Simulation summary

We ran LDA on VOF$_{3}$ (P2$_{1}$/c) (biaxial ε$_{∥}$ = -0.75%, (010) plane) and found that its harmonic mean of the directional hole effective masses is 5.927 m_0.
As measured, unstrained TiO2 (anatase, I41/amd) has a hole mass of 0.8 m_e. We ran GFN1-xTB (tight binding) on rutile TiO$_{2}$ (biaxial ε$_{∥}$ = +1.5%, (001) plane) and found that its harmonic mean of the directional hole effective masses is 0.892 m_0, its elastic strain energy is 2.885 meV/atom and its mean in-plane stress σ$_{∥}$ (positive = tensile) is 3.226 GPa.
When PbO (Cmce) is calculated with LDA, the harmonic mean of the directional hole effective masses is 1.586 m_0.
When Cd$_{3}$Mg$_{4}$O$_{7}$ (Imm2) (+1% uniaxial strain parallel to [010]) is calculated with PBEsol, the harmonic mean of the directional hole effective masses is 1.465 m_0, the elastic strain energy is 0.349 meV/atom and the uniaxial tensile stress (negative in compression) is 0.879 GPa.
We ran r²SCAN on Ga$_{5}$PAs$_{4}$ (R3m) and found that its harmonic mean of the directional hole effective masses is 0.147 m_0.
We ran r2SCAN+rVV10 on WMo$_{3}$Se$_{2}$Te$_{6}$ (P3m1) (biaxial ε$_{∥}$ = +1.2%, (0001) plane) (remark: doubtful: the gap is so narrow that the bands may be inverted) and found that its harmonic mean of the directional hole effective masses is 1.409 m_0.
We ran PBE+D3(BJ) on MgZn3O4 (P3m1) (-3.6% biaxial strain in the (0001) plane) and found that its harmonic mean of the directional hole effective masses is 0.719 m_0.
We ran PBEsol on tetragonal KLiSnN2 (P-4m2, No. 115) (+1% biaxial strain in the (100) plane, other dimensions held) and found that its harmonic mean of the directional hole effective masses is 1.837 m_0, its elastic strain energy is 1.184 meV/atom and its mean in-plane stress σ$_{∥}$ (positive = tensile) is 1.309 GPa.
We ran LDA on Sn3Se2O4 (C2) and found that its harmonic mean of the directional hole effective masses is 2.109 m_0.
We ran PBEsol on Al$_{2}$B$_{2}$N$_{3}$As (Pmm2) (under an applied pressure of 4 GPa) (remark: doubtful) and found that its harmonic mean of the directional hole effective masses is 1.112 m_0.
When Sn$_{4}$S$_{5}$Se$_{3}$ (P3m1) ((0001) biaxial strain, ε$_{∥}$ = +3%, ε$_{⊥}$ = 0) is calculated with GLLB-SC, the harmonic mean of the directional hole effective masses is 0.715 m_0.
We ran PBEsol on InAlSb$_{2}$ (Cm) (ε = +2% along [001], all other strain components zero) and found that its harmonic mean of the directional hole effective masses is 0.070 m_0, its elastic strain energy is 2.971 meV/atom and its uniaxial tensile stress (negative in compression) is 1.489 GPa.
We ran PBE on perovskite KNiF$_{3}$ (+1.2% uniaxial strain parallel to [110]) (remark: doubtful) and found that its harmonic mean of the directional hole effective masses is 9.161 m_0.
When HfTiO4 (Pc) (-1.5% biaxial strain in the (010) plane, other dimensions held) is calculated with PBEsol (remark: doubtful), the harmonic mean of the directional hole effective masses is 3.056 m_0.
We ran rSCAN on CdMnSe$_{2}$ (Pm) (remark: doubtful) and found that its harmonic mean of the directional hole effective masses is 0.430 m_0.
When InGaAlSb3 (Cm) is calculated with PBE, the harmonic mean of the directional hole effective masses is 0.064 m_0.
When Mg$_{2}$Zn$_{3}$O$_{5}$ (Cm) (+1.5% shear, axes [010] and [001]) is calculated with PBEsol, the harmonic mean of the directional hole effective masses is 0.773 m_0, the elastic strain energy is 0.300 meV/atom and the shear stress is 0.542 GPa.
We ran PBE on YSc$_{2}$In$_{2}$N$_{5}$ (R3m) (biaxial ε$_{∥}$ = +1.5%, (0001) plane) and found that its harmonic mean of the directional hole effective masses is 0.588 m_0, its elastic strain energy is 6.627 meV/atom and its mean in-plane stress σ$_{∥}$ (positive = tensile) is 5.594 GPa.
We ran PBEsol on elpasolite Cs$_{2}$AgBiBr$_{6}$ (-0.75% uniaxial strain parallel to [111]) and found that its harmonic mean of the directional hole effective masses is 0.346 m_0, its elastic strain energy is 0.131 meV/atom and its uniaxial tensile stress (negative in compression) is -0.149 GPa.
When Na3SbO4 (I-43m) is calculated with revPBE, the harmonic mean of the directional hole effective masses is 2.279 m_0.
We ran r²SCAN on WO$_{3}$ (Cmcm) (+3.6% uniaxial strain parallel to [001]) (remark: doubtful) and found that its harmonic mean of the directional hole effective masses is 1.677 m_0 and its elastic strain energy is 21.17 meV/atom.
When MgCdSn$_{2}$O$_{6}$ (R3) (ε = +2% along [1-100], all other strain components zero) is calculated with PBEsol, the harmonic mean of the directional hole effective masses is 2.231 m_0, the elastic strain energy is 3.737 meV/atom and the uniaxial tensile stress (negative in compression) is 5.269 GPa.
When HfGe$_{2}$SiO$_{8}$ (Pmmm) (lattice parameters set to HfSn$_{2}$SiO$_{8}$ values) is calculated with mBJ, the harmonic mean of the directional hole effective masses is 2.480 m_0.
We ran LDA on NaLiTa$_{2}$O$_{6}$ (Pmm2) (remark: doubtful) and found that its harmonic mean of the directional hole effective masses is 1.691 m_0.